DFT results

Crystal; System; Functional; Remark; Result
HfO₂:Mg (Pca2₁, 3.12% cation-site substitution, 1.56% of O sites vacant for charge balance); +2% biaxially strained (111) film, disorder represented by a single Hf₃₁MgO₆₃ SQS, concerted polarization flip via Pbcm as the oxygens pass between cations from one side of their plane to the other; HSE06 on r²SCAN+rVV10 geometries; not checked against measurements; polarization reversal barrier 193.4 meV per formula unit
polar orthorhombic (Pca21) ZrO2 with Co on 3.12% of the cation sites and compensating vacancies on 1.56% of the O sites; stress-free, one quasi-random Zr31CoO63 cell, uniform polarization reversal through the tetragonal structure; LDA; not checked against measurements; "polarization reversal barrier 27.1 meV per formula unit; energy difference between the reversed and initial states at fixed dopant positions 8.2 meV per formula unit; P_sp (half the switching charge along c) 51.8 μC cm⁻²"
wurtzite Al0.67Sc0.33N with P on 8.33% of the anion sites; stress-free, one quasi-random Al32Sc16P4N44 cell, lowest unconstrained path found for polarization reversal in 48 formula units; r2SCAN; not checked against measurements; polarization reversal barrier 54.7 meV per formula unit
ZrO₂ (Pca2₁); (001) thin film, -2% biaxial misfit strain, collective polarization reversal with O²⁻ moving across the cation layers, via space group Pbcm; RPA@r²SCAN on r²SCAN+rVV10 geometries; not checked against measurements; polarization reversal barrier 143.8 meV per formula unit
polar Pca2₁ phase of Hf₀.₅Zr₀.₅O₂ with 3.12 cat.% Te; σ = 0, one Zr₁₆Hf₁₅TeO₆₄ SQS supercell, coherent polarization reversal with polar/spacer layer exchange; r2SCAN; "not checked against measurements; another path to the same state is lower"; polarization reversal barrier 68.6 meV per formula unit
wurtzite GaN alloyed with Er at 25% of the cation sites; zero stress, single Ga₃₆Er₁₂N₄₈ SQS, lowest-energy unconstrained switching path found, 48 f.u. reversed; LDA; not checked against measurements; polarization reversal barrier 94.7 meV per formula unit
polar orthorhombic (Pca21) Hf0.5Zr0.5O2 with Y on 6.25% of the cation sites and compensating vacancies on 1.56% of the O sites; (111) film at -1% biaxial strain, one quasi-random Hf15Zr15Y2O63 cell, uniform polarization reversal with oxygen crossing the cation planes, through Pbcm; HSE06 on r²SCAN+rVV10 geometries; not checked against measurements; polarization reversal barrier 170.5 meV per formula unit
HfO₂:Gd (Pca2₁, 6.25% cation-site substitution, 1.56% of O sites vacant for charge balance); zero pressure, single Hf₃₀Gd₂O₆₃ SQS realization, uniform (no nucleation or domain walls) switching via Pbcm with through-plane O displacement past the cations; r²SCAN+rVV10; not checked against measurements; "polarization reversal barrier 159.9 meV per formula unit; energy difference between the reversed and initial states at fixed dopant positions 3.8 meV per formula unit; P_sp (half the switching charge along c) 66.9 μC cm⁻²"
wurtzite Al₀.₆₇Sc₀.₃₃N alloyed with La at 2.08% of the cation sites; σ = 0, Al₃₁Sc₁₆LaN₄₈ SQS (one configuration), homogeneous P reversal, wurtzite → h-BN-like → inverted wurtzite; PBEsol; not checked against measurements; "polarization reversal barrier 76.4 meV per formula unit; energy difference between the reversed and initial states at fixed dopant positions 10.9 meV per formula unit; P_sp (half the switching charge along c) 107.5 μC cm⁻²"
polar Pca2₁ phase of ZrO₂ with 6.25 cat.% Ti; +2% biaxially strained (111) film, disorder represented by a single Zr₃₀Ti₂O₆₄ SQS, concerted polarization flip via Pbcm as the oxygens pass between cations from one side of their plane to the other; r2SCAN; not checked against measurements; "polarization reversal barrier 162.9 meV per formula unit; energy difference between the reversed and initial states at fixed dopant positions 6.7 meV per formula unit; P_sp (half the switching charge along c) 77.1 μC cm⁻²"
wurtzite GaN alloyed with B at 16.7% of the cation sites; (0001) film, biaxial strain ε = +1%, one Ga₄₀B₈N₄₈ quasirandom cell, lowest-lying unconstrained +P to −P path found, 48 f.u.; PBEsol; not checked against measurements; polarization reversal barrier 96.7 meV per formula unit
wurtzite GaN with 12.5% Zn and 12.5% Si on the cation sublattice; σ = 0, Ga₃₆Zn₆Si₆N₄₈ SQS (one configuration), homogeneous P reversal, wurtzite → h-BN-like → inverted wurtzite; r²SCAN+rVV10; not checked against measurements; "polarization reversal barrier 464.6 meV per formula unit; energy difference between the reversed and initial states at fixed dopant positions 1.1 meV per formula unit; P_sp (half the switching charge along c) 136.4 μC cm⁻²"
wurtzite AlN alloyed with In at 33.3% of the cation sites; (0001) epitaxial film, biaxial strain of +3%, alloy modelled by one Al₃₂In₁₆N₄₈ SQS, spatially uniform P reversal passing through hexagonal BN-like layers; HSE06 on r²SCAN+rVV10 geometries; not checked against measurements; polarization reversal barrier 334.6 meV per formula unit
Pca2_1 ZrO₂:(Y,Ge) with 6.25% Y and 3.12% Ge on the cation sublattice and 1.56% charge-compensating V_O on the O sublattice; σ = 0, one Zr₂₉Y₂GeO₆₃ SQS supercell, coherent polarization reversal with polar/spacer layer exchange; PBEsol; not checked against measurements; "polarization reversal barrier 30.7 meV per formula unit; energy difference between the reversed and initial states at fixed dopant positions 21.2 meV per formula unit; P_sp (half the switching charge along c) 46.2 μC cm⁻²"
Pca2₁ Hf₀.₅Zr₀.₅O₂ with 6.25% Ga on cation sites and 3.12% F on anion sites; σ = 0, one Hf₁₅Zr₁₅Ga₂O₆₂F₂ SQS supercell, coherent polarization reversal with polar/spacer layer exchange; r2SCAN; "not checked against measurements; another path to the same state is lower"; polarization reversal barrier 63.6 meV per formula unit
w-Al₀.₇₅Sc₀.₂₅N:(Be,O) with Be substituting 4.17% of cations and O substituting 4.17% of anions; σ = 0, Al₃₄Sc₁₂Be₂N₄₆O₂ SQS (one configuration), homogeneous P reversal, wurtzite → h-BN-like → inverted wurtzite; PBEsol; not checked against measurements; "polarization reversal barrier 88.5 meV per formula unit; energy difference between the reversed and initial states at fixed dopant positions 5.5 meV per formula unit; P_sp (half the switching charge along c) 113.4 μC cm⁻²"
ZrO₂:Sc (Pca2₁, 6.25% cation-site substitution, 1.56% of O sites vacant for charge balance); ε = -1% (biaxial), (111) film, Zr₃₀Sc₂O₆₃ SQS supercell, uniform P reversal along the tetragonal-mediated path; r2SCAN; "not checked against measurements; probably an upper bound"; polarization reversal barrier 28.4 meV per formula unit
O-deficient orthorhombic Pca2_1 Hf₀.₇₅Zr₀.₂₅O₂ with uncompensated vacancies on 3.12% of the O sites; cell relaxed to zero stress, single Hf₂₄Zr₈O₆₂ SQS, all units switched together via the tetragonal structure; r²SCAN+rVV10; not checked against measurements; "polarization reversal barrier 69.5 meV per formula unit; energy difference between the reversed and initial states at fixed dopant positions 0.9 meV per formula unit; P_sp (half the switching charge along c) 55.1 μC cm⁻²"
wurtzite Al₀.₆₇Sc₀.₃₃N alloyed with Ga at 8.33% of the cation sites; (0001) epitaxial film, biaxial strain of -2%, alloy modelled by one Al₂₈Sc₁₆Ga₄N₄₈ SQS, spatially uniform P reversal passing through hexagonal BN-like layers; PBEsol; not checked against measurements; "polarization reversal barrier 349.3 meV per formula unit; energy difference between the reversed and initial states at fixed dopant positions 1.4 meV per formula unit"
polar orthorhombic (Pca21) Hf0.5Zr0.5O2 with Sb on 18.8% of the cation sites and compensating vacancies on 4.69% of the O sites; stress-free, one quasi-random Hf13Zr13Sb6O61 cell, lowest unconstrained path found for polarization reversal in 32 formula units; PBEsol; not checked against measurements; polarization reversal barrier 70.2 meV per formula unit
wurtzite ZnO alloyed with Cd at 16.7% of the cation sites; zero stress, single Zn₄₀Cd₈O₄₈ SQS, lowest-energy unconstrained switching path found, 48 f.u. reversed; LDA; not checked against measurements; polarization reversal barrier 59.7 meV per formula unit
Pca21-phase ZrO₂ with germanium on 3.12% of its cation sites and charge-uncompensated vacancies on 1.56% of its O sites; zero pressure, single Zr₃₁GeO₆₃ SQS realization, uniform (no nucleation or domain walls) switching via Pbcm with through-plane O displacement past the cations; HSE06 on r²SCAN+rVV10 geometries; not checked against measurements; polarization reversal barrier 157.4 meV per formula unit
wurtzite AlN with 8.33% Ca and 8.33% Si on the cation sublattice; (0001) epitaxial film, biaxial strain of +3%, alloy modelled by one Al₄₀Ca₄Si₄N₄₈ SQS, spatially uniform P reversal passing through hexagonal BN-like layers; LDA; not checked against measurements; "polarization reversal barrier 210.3 meV per formula unit; energy difference between the reversed and initial states at fixed dopant positions 3.1 meV per formula unit; P_sp (half the switching charge along c) 118.5 μC cm⁻²"
HfO₂:Sr (Pca2₁, 3.12% cation-site substitution, 1.56% of O sites vacant for charge balance); (001)-oriented film at -3% epitaxial strain, biaxial, one Hf₃₁SrO₆₃ special quasirandom structure, uniform switching in which polar layers become spacers and vice versa; r²SCAN+rVV10; not checked against measurements; "polarization reversal barrier 93.1 meV per formula unit; energy difference between the reversed and initial states at fixed dopant positions 32.7 meV per formula unit; P_sp (half the switching charge along c) 58.7 μC cm⁻²"
wurtzite AlN with 25% Mg and 12.5% Ta on the cation sublattice; (0001) film, biaxial strain ε = +2%, one Al₃₀Mg₁₂Ta₆N₄₈ quasirandom cell, lowest-lying unconstrained +P to −P path found, 48 f.u.; HSE06 on r²SCAN+rVV10 geometries; not checked against measurements; polarization reversal barrier 51.0 meV per formula unit
Hf₀.₅Zr₀.₅O₂:Al (Pca2₁, 6.25% cation-site substitution, 1.56% of O sites vacant for charge balance); +1% biaxially strained (111) film, disorder represented by a single Hf₁₅Zr₁₅Al₂O₆₃ SQS, concerted polarization flip via Pbcm as the oxygens pass between cations from one side of their plane to the other; HSE06 on r²SCAN+rVV10 geometries; not checked against measurements; polarization reversal barrier 180.7 meV per formula unit
polar Pca2₁ phase of HfO₂ with 6.25 cat.% Ti; ε = +1% (biaxial), (111) film, Hf₃₀Ti₂O₆₄ SQS supercell, uniform P reversal along the tetragonal-mediated path; r2SCAN; "not checked against measurements; the tetragonal structure is distorted"; "polarization reversal barrier 72.0 meV per formula unit; energy difference between the reversed and initial states at fixed dopant positions 4.5 meV per formula unit; P_sp (half the switching charge along c) 47.9 μC cm⁻²"
Pca2₁ ZrO₂ with 6.25% Ga on cation sites and 3.12% F on anion sites; zero pressure, single Zr₃₀Ga₂O₆₂F₂ SQS realization, uniform (no nucleation or domain walls) switching via Pbcm with through-plane O displacement past the cations; r²SCAN+rVV10; not checked against measurements; "polarization reversal barrier 117.4 meV per formula unit; energy difference between the reversed and initial states at fixed dopant positions 0.2 meV per formula unit; P_sp (half the switching charge along c) 70.7 μC cm⁻²"
wurtzite Ga₀.₇₅Sc₀.₂₅N alloyed with In at 8.33% of the cation sites; zero stress, single Ga₃₂Sc₁₂In₄N₄₈ SQS, lowest-energy unconstrained switching path found, 48 f.u. reversed; PBEsol; not checked against measurements; polarization reversal barrier 84.2 meV per formula unit
polar Pca2₁ phase of ZrO₂ with 6.25 cat.% Ge; σ = 0, one Zr₃₀Ge₂O₆₄ SQS supercell, coherent polarization reversal with polar/spacer layer exchange; r²SCAN+rVV10; not checked against measurements; "polarization reversal barrier 14.4 meV per formula unit; energy difference between the reversed and initial states at fixed dopant positions 0.0 meV per formula unit; P_sp (half the switching charge along c) 43.1 μC cm⁻²"
ZrO₂:Lu (Pca2₁, 6.25% cation-site substitution, 1.56% of O sites vacant for charge balance); zero stress, single Zr₃₀Lu₂O₆₃ SQS, lowest-energy unconstrained switching path found, 32 f.u. reversed; r²SCAN+rVV10; not checked against measurements; polarization reversal barrier 27.0 meV per formula unit
wurtzite Al0.67Sc0.33N with Y on 8.33% of the cation sites; (0001) film at +1% biaxial strain, one quasi-random Al28Sc16Y4N48 cell, lowest unconstrained path found for polarization reversal in 48 formula units; r2SCAN; not checked against measurements; polarization reversal barrier 53.5 meV per formula unit